Calculated properties

Crystal	Symmetry	System	Theory	Remark	Result
orthorhombic CoIn2 intermetallic	Fddd	(100) face, d_slab = 7.7 Å	DFT (PBEsol)	doubtful	degree of spin polarisation around E_F -35.06 %
Ti3InN	C2/m	-	SCAN+rVV10	-	calculated energy gap 0.00 eV